First-principles data

Formula	Space group	Case	Method	Remark	Result
TiSi2 (titanium disilicide)	Fddd, No. 70	lanthanum on the titanium site (LaTi)	RPBE on r2SCAN geometries	not checked against measurements	dissolution energy of La with elemental bulk La and Ti as reference states 4.27 eV
methylated amorphous SiO2 (a model of SiOCH), with 2.8 Si-CH3 and 1.4 OH per nm²	-	reaction O-H* + Ru(PhEt)(Et-chd) → O-Ru(PhEt)(Et-chd·H)* (Ru(PhEt)(Et-chd) = (1-ethyl-1,4-cyclohexadiene)(ethylbenzene)ruthenium) at a full inhibitor layer of (dimethylamino)trimethylsilane (bound by SiMe3(NMe2) + H* → SiC3H9* + C2H7N; 0.7 per nm²), 1.45 nm² cell	rev-vdW-DF2//r2SCAN+rVV10	not checked against measurements; a spectator ligand has slipped on or left its metal; crowded by its periodic images; one patch of a glass that a learned potential made; the slab may have a lower form	energy barrier with respect to the adsorbed state 2.19 eV
Mg(NH2)⁺ + I + 2e⁻ channel in electron ionization of gaseous MgI(NH2)	-	-	B2GP-PLYP-D3(BJ)//ωB97X-D3(BJ)	not checked against measurements	thermodynamic threshold (T = 0 K) 10.61 eV
GaP (gallium(III) phosphide)	-	interstitial aluminum (Al_i), using elemental reference phases for the atomic chemical potentials	r2SCAN with HSE06 band edges	a lower state may be missing; the guest may have taken a host atom's site; not checked against measurements	energy of defect formation with the Fermi level at the gap centre 3.02 eV; q minimizing the formation energy E_f(q) at EF = Eg/2 above the VBM 1 e
Cu (copper)	Fm-3m, No. 225	freestanding 0.76-nm-thick (110)-oriented thin film, 6 atomic layers thick, top surface covered by an ordered hydrogen overlayer at 5.5 atoms nm⁻²	PBEsol on rescaled r2SCAN geometries	this method missed its lab check on elements' work functions	average work function of the top and bottom surfaces 4.75 eV
4H-silicon carbide	-	defect pair of chlorine on the carbon site and interstitial nitrogen (Cl_C–N_i), 4H polytype, charge -1, Cs symmetry, atom: the defect's N, with 3 Si and 1 Cl as neighbours	RPBE at r2SCAN's lattice	further local modes may be missing	Einstein frequency along the stiffest axis (all other atoms fixed) 707 cm⁻¹
a free-standing (10-10) film of 12 cation layers cut from α (corundum, R-3c) Al2O3	-	indexed on a 4.8 × 4.8 × 13.0 Å cell, at -2% biaxial strain, bare	r2SCAN+rVV10	not checked against measurements	longitudinal in-plane stress along the cell's 4.66 Å side in an equally strained bulk crystal (tension taken as positive) -11.34 GPa; σyy of the identically strained bulk (in-plane y ⊥ 4.66 Å lattice vector, tensile > 0) -11.93 GPa; magnitude of the in-plane shear component of the bulk stress tensor at the same strain (x along the 4.66 Å cell vector) 0.01 GPa; surface stress component parallel to the 4.66 Å lattice vector (positive = tensile) 5.54 N/m; surface stress τ transverse to the 4.66 Å unit-cell edge (τ > 0 tensile) 6.39 N/m; shear surface stress along the 4.66 Å cell edge (absolute value) 0.01 N/m
amorphous mixed oxide of indium, gallium and zinc in the atomic proportions 1:4:1	-	In atom (bonded to 6 O; 3.34 Å from the defect) at interstitial H (charge +1; as a hydroxyl; nearest metals In at 2.5 Å, In at 2.7 Å, Ga at 3.0 Å, In at 3.2 Å and In at 3.3 Å)	LAK on r2SCAN geometries	such values missed their lab check, which had only other elements; a learned potential made the glass; the sign means little, as η is near 1	C_Q(¹¹⁵In) -135 MHz
planar-constrained hexagonal h-AlN with 50% of the cations replaced by Er	-	stress-free, Al24Er24N48 SQS supercell, one configuration	r2SCAN+rVV10	-	cell volume normalized per cation site 26.35 Å3; c/a 1.285
CsCl-type RhMg	Pm-3m, No. 221	(001) single crystal, transport along [100], fully diffuse surface scattering (p = 0)	r2SCAN + a Boltzmann size-effect model	not checked against measurements; its bulk resistivity comes from a calculation that missed its lab check	electrical resistivity at T = 295 K for a square cross-section interconnect line with 5 nm width 16.8 μΩ·cm; electrical resistivity at T = 295 K for a square cross-section interconnect line with 10 nm width 10.6 μΩ·cm; electrical resistivity at T = 295 K for a square cross-section interconnect line with 20 nm width 7.37 μΩ·cm
fluorinated β-Ga2O3(010), with 11.6 F per nm²	-	reaction Ga* + 3 F* + H2(g) → Ga vacancy + GaHF2(g) + HF(g) at a top Ga atom (originally bonded to 3 F and 2 O), 1.37 nm² cell	r2SCAN+rVV10	this method missed its lab check on which materials etch; the surface is metastable, as it has a lower form	overall reaction energy per removed atom 5.29 eV
rupture of the Hf–O linkage of Hf(OH)3–OSi(OH)3 (a molecular model of hafnium silicate) on reaction with HF in water	-	plus 3 explicit H2O, etchant conc. 1 M, route beginning with attachment of the incoming group to the metal	r2SCAN-D4/SMD//B3LYP-D4	this method missed its lab check; includes the metal's uptake of water; the metal may hold too few waters; forms with a further bridge, which can be much lower, were left out	ΔGPC relative to isolated reactants (T = 25 °C) -68.5 kJ mol⁻¹
wurtzite AlN with B on 4.17% of the cation sites and La on 4.17% of the cation sites	-	stress-free, one quasi-random Al44B2La2N48 cell, single domain	r2SCAN+rVV10	not checked against measurements	stiffness matrix element C11 369 GPa; stiffness matrix element C12 140 GPa; stiffness matrix element C13 111 GPa; stiffness matrix element C33 366 GPa; stiffness matrix element C44 108 GPa
a free-standing (010) film of 6 cation layers cut from monoclinic (P21/c) HfO2	-	with 2 × (O replaced by NH) on each face per 26 Å² cell	r2SCAN+rVV10	not checked against measurements	mean cation–O bond length for 4-coordinate O at the surface 2.22 Å; average q_Bader of surface O bound to 4 cations -1.38 e
Cu(111) (clean) vs. a-SiO2 (4.1 OH nm⁻²)	-	initial uptake of trichloro(cyclopentadienyl)hafnium after the inhibitor butanethiol (100 Pa; a layer with a one-molecule gap in each cell wherever it stays), precursor supplied at 10 Pa	transition-state theory on optB88-vdW//r2SCAN+rVV10 (no better than guessing on published processes)	r2SCAN+rVV10 missed its lab check on sticking probabilities; first steps on ideal surfaces, not a film's selectivity; one patch of a glass that a learned potential made; the limits are for a further step that takes 1 s or no time; the slab has a lower form; this approach missed its lab check on selectivity; uptake on SiO2 may be too low	lower limit of log10 of the uptake-rate ratio Cu(111)/SiO2 at 150 °C -30.5; lower limit of log10 of the uptake-rate ratio Cu(111)/SiO2 at 250 °C -25.7; upper limit of log10 of the uptake rate on Cu(111) over that on SiO2 at 150 °C -21.5; upper limit of log10 of the uptake rate on Cu(111) over that on SiO2 at 250 °C -17.5
gaseous ScCp2	-	name: bis(cyclopentadienyl)scandium	ωB97M-V without VV10//ωB97X-D3(BJ)	-	permanent dipole moment 0.31 D
the gas-phase reaction Zr(iBu)(NMe2)3 → ZrH(NMe2)3 + Me2C=CH2	-	-	r2SCAN-D4//PBE0-D3(BJ)	not checked against measurements	one-step activation enthalpy at 298 K 112.4 kJ mol⁻¹
Rh(CH2CHCH) adsorbed on Si-terminated MnP-type RhSi(011) (axes b < a < c)	-	-	optB88-vdW//rev-vdW-DF2	the same calculation in rev-vdW-DF2 missed its lab check	formation energy relative to Rh(s), CH4(g) and H2(g) 2.97 eV
polar orthorhombic (Pca21) Hf0.5Zr0.5O2 with La on 6.25% of the cation sites and compensating vacancies on 1.56% of the O sites	-	clamped to the polar phase's (111) plane at +3% biaxial strain, in its own lowest orientation, one quasi-random Hf15Zr15La2O63 cell	r2SCAN+rVV10	-	effective coordination number of La 6.6; mean La bond length 2.420 Å; effective coordination number of Hf 6.5; mean Hf bond length 2.141 Å; effective coordination number of Zr 6.2; mean Zr bond length 2.144 Å
fcc-Ir(111)/bcc-Ta(110)/fcc-Ir(111) double interface enclosing 4 atomic planes of Ta	-	layers given from bottom to top, coincidence supercell of 6:5:6 surface cells, strain ≤ 0.9%, close-packed directions rotated by 19° then 19° from one crystal to the next, leads in twin orientation	LAK + Landauer transport	the same calculation in r2SCAN missed its lab check on sharp joins of pure metals; an idealized interface	RA product 1.58 fΩ m²; ⟨R⟩, average electron reflection probability 74.6 %; ballistic Landauer conductance per unit area 0.4722 ×10¹⁵ S/m²
a 5-atom Ta cluster on bare TiC(100)	-	unreacted with the surface	r2SCAN+rVV10	this method missed its lab check; rests on an intact structure that is metastable against reacting with the surface	energy of the heaped or upright form less the flat-lying form 0.26 eV
elementary step Ta(CH3)F4(ads) + H(ads) → TaF4(ads) + CH4(ads) on the Al-terminated (110) surface of Al3Ta	-	-	harmonic transition-state theory on RPBE//rev-vdW-DF2	-	common logarithm of the rate constant of the back reaction in s⁻¹ per site, at 300 °C and unit coverages -1.3
Si(100)-2×1 surface saturated with H–Si–Si–OH dimers, all oriented the same way within a row	-	surface Si atom (bonded to H and 2 Si, and to Mo of the adsorbate; 1.5 Å below the adsorbate-free surface's top heavy atom) beside reacted MoO2Cl2 (inserted into a surface Si-Si bond), θ = 0.85 nm⁻²	r2SCAN+rVV10	other products may be lower	Si-H bond distance 1.49 Å; min. Si-Si bond distance 2.35 Å; longest Si–Si bond length 2.36 Å; Si(surface)-Mo(adsorbate) bond distance 2.59 Å
the reaction CH3CH2CH* → CH3CH2C* + H* on Mo(321)	-	-	rev-vdW-DF2	-	C-H bond length in the transition state (breaking bond) 1.38 Å; ν‡ (magnitude of the imaginary frequency, fixed slab) 518 cm⁻¹; net charge on the adsorbate at the saddle point (Bader partitioning) -0.98 e; zero-point vibrational energy correction to the forward reaction barrier -0.11 eV
reaction Rh(cyclo[CH2CH2CHCHCH2CHCHCH])(acac)* → Rh(acac)* + cyclo[CH2CH2CHCHCH2CHCHCH]* on Rh(111)	-	acac: acetylacetonate	optB88-vdW//rev-vdW-DF2	the same calculation in rev-vdW-DF2 missed its lab check; the path may rise further; only an estimate, as no saddle converged	activation energy from the adsorbed reactant 1.57 eV
the aqueous equilibrium [TiOF(OH)3]²⁻ + HF ⇌ [TiOF2(OH)2]²⁻ + H2O	-	-	r2SCAN-D4/SMD//B3LYP-D4 with no outer waters	not checked against measurements, and ωB97M-V/SMD's mean absolute error on binding constants is 8.1 log units	decimal logarithm of the equilibrium constant K at 25 °C 12.4
aqueous-phase deprotonation [BiCl(H2O)7]²⁺ → [BiCl(OH)(H2O)4]⁺ + H⁺ + 2 H2O	-	-	ωB97M-V/C-PCM//B3LYP-D4 with no outer waters and a literature proton hydration energy	the same calculation in ωB97M-V/SMD missed its lab check	−log Ka at 25 °C -4.2
S incorporated on the Si sublattice at the CoSi2/3C-SiC coincidence interface (both crystals (111)-oriented and Si-terminated)	-	most stable solute position, Γ = 1/1.10 atoms/nm², 9:13 interface supercell, twisted by 13.9°, SiC lattice strained 1.5% and 1.5%	r2SCAN meta-GGA	an idealized interface, with no sites tried inside the SiC	shortest S-Co distance from the solute 2.19 Å; shortest S-Si distance from the solute 2.25 Å; Bader charge on the S solute atom -1.00 e; Voronoi volume of the S solute 14.6 Å3
InGaZnO4 (amorphous)	-	Ga atom (bonded to 4 O; 3.97 Å from the defect) at an O vacancy (charge +2; the missing O was bonded to 3 In and 1 Ga; nearest metals Ga at 2.2 Å, In at 2.2 Å, In at 2.3 Å, In at 2.6 Å and Ga at 3.4 Å)	HSE06 on r2SCAN geometries	such values missed their lab check; a learned potential made the glass	NQCC C_Q for Ga-71 19.2 MHz
the reaction SiHCH3* → SiCH3* + H* on Si-terminated IrSi(011) (axes b < a < c)	-	-	harmonic transition-state theory on optB88-vdW//rev-vdW-DF2	the same calculation in rev-vdW-DF2 missed its lab check on barriers; the saddle has no imaginary mode on a rigid slab	decadic logarithm of the forward rate coefficient in s⁻¹ at 200 °C 7.4; decadic logarithm of the forward rate coefficient in s⁻¹ at 300 °C 8.3; decadic logarithm of the forward rate coefficient in s⁻¹ at 400 °C 9.0; common logarithm of the rate constant of the back reaction in s⁻¹ per site, at 300 °C and unit coverages 8.7
polar orthorhombic (Pca21) HfO2 with Sn on 18.8% of the cation sites	-	fully relaxed, one Hf26Sn6O64 special quasirandom structure (SQS), single-domain, x_1 along the long axis and x_3 along P, with P referenced to fluorite	HSE06 hybrid DFT	not checked against measurements	stiffness matrix element C44 94 GPa; stiffness matrix element C55 43 GPa; stiffness matrix element C66 111 GPa
anatase cell of 8 TiO2 units with 4 of its titanium atoms replaced by zirconium	-	one special quasirandom structure, stress-free, space group P21	r2SCAN+rVV10	not checked against measurements	relative contribution of O orbitals to the VB edge 0.97; proportion of the conduction band edge derived from titanium states 0.92; proportion of the conduction band edge derived from oxygen states 0.05